| Formula | Symmetry | Theory | Result |
|---|---|---|---|
| C14H9CuNO5 | P2_1, no. 4 | r2SCAN+rVV10 | mean Bader charge (N) -1.30 e; mean Bader charge (H) 0.09 e; mean Bader charge (Cu) 1.27 e; mean Bader charge (C) 0.38 e; mean Bader charge (O) -1.22 e |
| C4H11NO2 | P21/c | r2SCAN+rVV10 | mean Bader charge (C) 0.35 e; mean Bader charge (H) 0.20 e; mean Bader charge (O) -1.22 e; mean Bader charge (N) -1.14 e |
| Fe4CoGe2 | R-3m | r2SCAN meta-GGA | mean Bader charge (Fe) 0.14 e; mean Bader charge (Co) -0.11 e; mean Bader charge (Ge) -0.24 e |
| CaCu3Ga2Ta2O12 | Pn-3 | r2SCAN+U | mean Bader charge (Ca) 1.61 e; mean Bader charge (Cu) 1.22 e; mean Bader charge (Ga) 2.05 e; mean Bader charge (Ta) 3.01 e; mean Bader charge (O) -1.28 e |